First-principles data

Crystal & Space group & System & lab value & Theory & Remark & Result \\
\hline
P1 Si1 Te2 Y4 & P2/m & - & - & TM & - & volume per atom 26.0 Å³ per atom \\
(1 1 0)-oriented intermetallic Fe$_{2}$Ni$_{3}$Cu surface & P4/mmm & 10.5-Å-thick slab & - & r2SCAN & - & theoretical band gap 0.00 eV \\
(1 0 0)-oriented AgInGeO$_{4}$ surface & I$\bar{4}$ & 13.5-Å-thick slab & - & HSE06 & - & valence band maximum below the vacuum level 8.16 eV \\
Rb3SbF6 & R3 & Sn substituting for Sb, 1 in 4 & - & HSE06 & - & theoretical highest occupied to lowest unoccupied eigenvalue gap 1.522 eV; total magnetic moment per cell 1 Bohr magnetons; maximum local spin moment 0.445 Bohr magnetons \\
AgHg2I5 & P1 & - & - & PBEsol & - & unit cell dimension a 7.109 Å; lattice parameter b 7.227 Å; lattice constant c 7.807 Å \\
SrBi2O6 & P63/mcm & neutral O vacancy, 36-atom cell, from the pure elements & - & HSE06 & doubtful: it includes the strain energy of another functional's geometry & formation enthalpy 1.45 eV \\
thortveitite-type In2Ge2O7 & C2/m & Er substituting for In, 1 in 6 & undoped In2Ge2O7 (C2/m): band gap 4.43 eV & DSH & - & theoretical largest spacing between adjacent energy levels near the Fermi level 5.588 eV; theoretical highest occupied to lowest unoccupied eigenvalue gap 5.588 eV; total magnetic moment per cell 3 Bohr magnetons; maximum local spin moment 2.995 Bohr magnetons \\
La$_{2}$FeGaC (lanthanum iron gallium carbide) & P4/mmm & - & - & r2SCAN & - & B$_{0}$ 57 GPa \\